Within PBEsol, W3MoO12 [P4/mmm] (-3% uniaxial strain along [001], other dimensions held) is found to have a calculated band gap of 0.17 eV.
Cu3Al [P4/mmm] (-1.5% uniaxial strain along [001]) was studied in PBE, where its calculated band gap equals 0.00 eV.
Al3As2Sb [P3m1] (-1% biaxial strain in the (0001) plane) was studied in PBE0@PBE, where its calculated band gap equals 1.80 eV.
AgCuCl2 [P3m1] (+3.6% biaxial strain in the (0001) plane, other dimensions held) was studied in HSE06, where its calculated band gap equals 2.07 eV.